First-principles data

Crystal  System  Theory  Remark  Quadrupole coupling C_Q of ¹⁷O [MHz]
amorphous 1:2:1 indium-gallium-zinc oxide  O atom (bonded to 2 In and 2 Zn; 2.66 Å from the defect) at an O vacancy with one H 3.9 Å away (charge -1; as H on metal; the missing O was bonded to 1 In and 2 Ga; the metals nearest to the vacant site are In at 1.4 Å, Ga at 1.7 Å, Zn at 2.2 Å, Ga at 2.8 Å and Zn at 3.6 Å)  LAK on r²SCAN geometries  such values missed their lab check; a learned potential made the glass; metals trap two of the electrons, and in HSE06 such forms are almost never as stable as charge +1; the sign means little, as η is near 1  -2.19
amorphous 5:1:6 indium-gallium-zinc oxide  O atom (bonded to 2 In and 2 Zn at 2.00 to 2.34 Å), sample 6, generated by quenching, no defect introduced  r²SCAN with semicore states  such values missed their lab check; a learned potential made the glass; the sign means little, as η is near 1  -2.68
non-crystalline Ga-Zn oxide of metal composition Ga:Zn = 1:5  O atom (bonded to 1 Ga and 3 Zn; 2.82 Å from the defect) at interstitial H (charge -1; as H on metal; nearest metals Zn at 1.6 Å, Zn at 1.7 Å, Zn at 2.7 Å, Zn at 2.9 Å and Zn at 3.0 Å)  LAK on r²SCAN geometries  such values missed their lab check; a learned potential made the glass; usually not the lowest form at this charge; includes a lasting rearrangement of the glass  -2.65
amorphous In-Ga-Zn oxide (In:Ga:Zn = 1:3:6)  O atom (bonded to 2 In and 2 Zn; 3.06 Å from the defect) at interstitial H (charge -1; as a hydroxyl; nearest metals Ga at 2.5 Å, Zn at 2.5 Å, In at 3.0 Å, In at 3.0 Å and Ga at 3.0 Å)  LAK on r²SCAN geometries  such values missed their lab check; a learned potential made the glass; it may ionize in a larger cell; metals trap two of the electrons, and in HSE06 such forms are almost never as stable as charge +1  -2.86
non-crystalline In-Ga oxide of metal composition In:Ga = 1:5  O atom (bonded to 2 In and 1 Ga; 2.59 Å from the defect) at an O vacancy with two H 3.9 and 4.1 Å away (charge 0; as two H on metals; the missing O was bonded to 3 Ga; the metals nearest to the vacant site are Ga at 2.1 Å, Ga at 2.1 Å, Ga at 2.8 Å, Ga at 2.9 Å and Ga at 2.9 Å)  HSE06 on r²SCAN geometries  such values missed their lab check; a learned potential made the glass; includes a lasting rearrangement of the glass  5.30
non-crystalline In-Zn oxide of metal composition In:Zn = 1:5  O atom (bonded to 4 Zn; 3.28 Å from the defect) at interstitial H (charge -1; as a hydroxyl; nearest metals Zn at 2.0 Å, Zn at 2.3 Å, Zn at 2.5 Å, Zn at 2.5 Å and Zn at 2.8 Å)  HSE06 on r²SCAN geometries  such values missed their lab check; a learned potential made the glass; it may ionize in a larger cell; metals trap two of the electrons, and in HSE06 such forms are almost never as stable as charge +1  2.95
non-crystalline In-Zn oxide of metal composition In:Zn = 1:1  O atom (bonded to 2 In and 2 Zn at 1.94 to 2.16 Å), sample 5, generated by quenching, no defect introduced  r²SCAN with semicore states  such values missed their lab check; a learned potential made the glass  -2.49
amorphous In-Ga oxide (In:Ga = 1:1)  O atom (bonded to 2 In and 1 Ga at 1.86 to 2.18 Å), defect-free, quenched sample 8  LAK on r²SCAN geometries  such values missed their lab check; a learned potential made the glass  5.02